Calculated properties

1. Ta2CoZn (space group P4/mmm): PBEsol bulk modulus B 196 GPa
2. lanthanum rhodium telluride (La₃RhTe₂) (space group I4/mmm, no. 139): PBEsol bulk modulus B 58 GPa
3. In₅BP₄Sb₂ (space group Pm, no. 6): PET-OMAD-S (machine-learned potential) bulk modulus B 62 GPa
4. zirconium manganese germanide (ZrMnGe) (space group I4/mmm, no. 139): MACE-MPA-0 (machine-learned potential) bulk modulus B 110 GPa
5. Ta-Ti-Co compound TaTiCo₆ (space group Pmm2, no. 25): r²SCAN (remark: doubtful) bulk modulus B 187 GPa
6. barium chromium selenide (BaCrSe₃) (space group Pm-3m, no. 221): r²SCAN (remark: not the ground state) bulk modulus B 58 GPa
7. MoRu2Ni (space group P4/mmm): BEEF-vdW bulk modulus B 262 GPa
8. Fe-Ga-Tl compound Fe₃GaTl₂ (space group P4/mmm, no. 123): PBEsol bulk modulus B 101 GPa
9. HfV3Mg2C2 (space group P3m1): PET-OMat-S (machine-learned potential) bulk modulus B 100 GPa
10. La₂AsSe (space group Fmmm, no. 69): PET-OMat-S (machine-learned potential) bulk modulus B 65 GPa
11. Y3Co7Ni2 (space group R-3m): PBEsol bulk modulus B 144 GPa
12. Co-Ni-Fe compound CoNi₃Fe₄ (space group R3m, no. 160): EAM (force field) bulk modulus B 144 GPa